First-principles data

r2SCAN on HSE06 geometries gives a defect pair of a B-on-N antisite defect and a N-on-B antisite defect in h-boron nitride (at the measured lattice, charge -1, spin 1/2, about C1 symmetry, nucleus: B with 3 N at 1.38 to 1.45 Å, 2.49 Å from the atom with the most spin) (remark: this charge is never the stable one) a nuclear quadrupole coupling constant of ¹¹B of 3.65 MHz and a site spin magnetisation (Voronoi-cell integration) of 0.037 electrons.